First-principles data

Crystal & Case & Functional & Remark & Result \\
\hline
SiO₂ (amorphous, dried, strained and exposed Si, free OH: 1.4/nm²) & C atom (in C3H9Si; bonded to 3 H and Si; one of 3 alike) of the adsorbed product of the step O-H* + SiMe3(NMe2) → O-SiMe3* + HNMe2, adsorption density 0.69 nm⁻² & HSE06 ΔSCF on r2SCAN+rVV10 geometries & not checked against measurements; one small patch, and a learned potential made the glass; the surface is metastable, as it has a lower form; the product may have lower forms & XPS chemical shift of C 1s with respect to C bonded to 3 H and one Si in gaseous (dimethylamino)trimethylsilane -0.08 eV \\
β-Si₃N₄(0001) slab terminated by 6.0 NH₂ and 6.0 NH per square nanometer of surface & C atom (bonded to H and 2 C) of intact adsorbed hexafluoroacetylacetone (enol), adsorption density 0.67 nm⁻² & PBEsol ΔSCF on r2SCAN+rVV10 geometries & not checked against measurements; at best metastable, as a reacted form is lower & C 1s binding energy minus that of C attached to H and 2 C in gas-phase hexafluoroacetylacetone -4.01 eV \\
am-Al₂O₃ with a surface F concentration of 7.2 at./nm² & C atom (bonded to H, 2 C and N; one of 2 alike) of intact adsorbed SiH3(NiPr2), adsorption density 0.90 nm⁻² & r2SCAN ΔSCF on r2SCAN+rVV10 geometries & not checked against measurements; one small patch, and a learned potential made the glass; the surface is metastable, as it has a lower form; a bond of the surface opens & core-level C 1s binding-energy shift (relative to C bonded to H, N and 2 C in gaseous SiH3(NiPr2)) 0.95 eV; initial-state part of the C 1s shift (relative to C bonded to H, N and 2 C in gaseous SiH3(NiPr2)) 1.79 eV; final-state (screening) part of the C 1s shift (relative to C bonded to H, N and 2 C in gaseous SiH3(NiPr2)) -0.84 eV \\
bare Mo(110) slab & C atom (in C4H12NSi; bonded to 3 H and Si; C-Si 1.91 Å) of reacted SiMe3(NMe2) (split into C4H12NSi (on Mo) and CH3 (on Mo)), adsorption density 0.89 nm⁻² & r2SCAN ΔSCF on r2SCAN+rVV10 geometries & not checked against measurements; other products may be lower & C 1s BE shift from C attached to 3 H and one Si in TMSDMA vapor, after addition of the adsorbate-free substrate's work function -1.05 eV; initial-state contribution to the C 1s core-level shift relative to C bonded to 3 H and Si in gas-phase SiMe3(NMe2), with the work function of the adsorbate-free surface added 1.76 eV; final-state term of ΔE_B(C 1s) relative to C bonded to 3 H and Si in gaseous (CH3)3SiN(CH3)2 (adsorbate-free work function φ added to the surface E_B) -2.81 eV \\